Simulation summary

According to DD-PBE0 on HSE06 geometries, the F–vacancy complex (F_O–V_Mg) in MgO (charge state +1, S = 1, approximately Cs symmetry) (remark: HSE06, which gave the structure, may spread the hole too far) has a total spin population on the F atoms of 0.00 electrons, a total spin population on the Mg atoms of -0.03 electrons and a total spin population on the O atoms of 2.03 electrons.
At the harmonic transition-state theory on RPBE//rev-vdW-DF2 level, the reaction Ru(chd)(CO)3* → Ru(chd)(CO)2* + CO* on Al/Ru-terminated RuAl(110) (chd: 1,3-cyclohexadiene) (remark: the barrier may be too low, as DFT didn't follow the whole path) shows a log10(kf/s⁻¹) at 200 °C of 11.5, a log10(kf/s⁻¹) at 300 °C of 11.7, a log10(kf/s⁻¹) at 400 °C of 11.9, a log10 of the reverse reaction rate per site in s⁻¹ at unit coverages and 300 °C of 0.5 and a log10 of the reactive uptake coefficient per gas-surface collision at T = 300 °C of 0.0.
At the rev-vdW-DF2 level, the band of the bend of OH bonded to two Ir (mixed with the bend of CH bonded to two C and Ru; the higher in wavenumber of 2 such; one mode per cell) at the reacting site after the step RuCp2 → C10H9Ru* + H* (RuCp2 dissociates at a C-H bond of a ring) on Ir(111) + 1/4 ML O (fcc hollows, 2×2) (supercell cross-section 1.0 nm²) (remark: not checked against measurements; the product may have lower forms) shows a per-cell infrared absorption intensity for light polarized normal to the surface of 3.3 km/mol.
According to HSE06, As replacing Ga near the interface of Al2O3 on As-terminated GaAs(001) (depth 2.5 Å in GaAs from interface 2, the lower (001) GaAs face, As-terminated, in contact with Al2O3, bonded to 4 As) (remark: one site in one model) has a total spin moment in charge state +1 of 1 Bohr magnetons, a nearest-neighbour distance of the As atom (As–As), q = +1 of 2.435 Å, an IAO partial charge on As (charge state +1) of 0.22 e and a largest Hirshfeld-projected spin on any one atom, an As atom, charge state +1 of 0.33 Bohr magnetons.
According to PBEsol, the band of the twist of NH2 bonded to N and Ru (mixed with the bend of NH bonded to N and Ru; rock of NH2 bonded to N and Ru; one mode per cell) at the reacting site after the step O-Ru(EtCp)* + N2H4 → O-Ru(NHNH2)* + EtCpH (earlier: Ru(EtCp)(dmpd) binds at O-H and loses dmpd as Hdmpd; dmpd = 2,4-dimethylpentadienyl) on α-cristobalite SiO2(101) with 4.9 single silanols per nm² (1.6 nm² cell) (remark: not checked against measurements; the product may have lower forms) has a per-cell infrared absorption intensity for light polarized normal to the surface of 4.0 km/mol.
At the CCSD(T)//ωB97X-D3(BJ) level, the gas-phase formation of TaBr2Cl3 and HBr from TaBr3Cl2 and HCl by protonolysis (remark: the same calculation in ωB97M-V missed its lab check on activation energies; its basis overbinds saddles with such heavy atoms, so the barrier is probably too low) shows an enthalpy of the singlet transition state relative to the separated reactants at 298 K of 13.9 kJ mol⁻¹.
According to r2SCAN ΔSCF, an In atom (with a share of the trapped electrons; neighbours O at 2.10, 2.16 and 2.22 Å; nearest metal In at 2.90 Å; 1.87 Å from the defect) at an O vacancy (charge 0; the missing O was bonded to 3 In; nearest metals In at 1.9 Å, In at 1.9 Å, In at 2.5 Å, In at 3.0 Å and Ga at 3.4 Å) in amorphous indium gallium zinc oxide with an atomic ratio of In:Ga:Zn = 3:2:1 (remark: not checked against measurements; a learned potential made the glass) has a core-electron binding energy shift ΔCEBE of In 3d from the In mean in the defect-free film of -0.09 eV.
According to HSE06, V_O–S complex near the a-HfO2/a-InGaZnO4 interface (d_int = 5.7 Å (in a-HfO2, from interface #1)) (remark: one site in one model; the passivant doesn't stay bonded at the defect) has a total spin moment in charge state +6 of 0.00 Bohr magnetons, a minimum bond length at the S atom (S–O bond), charge state +6 of 1.493 Å and an IAO partial charge on S (charge state +6) of 1.67 e.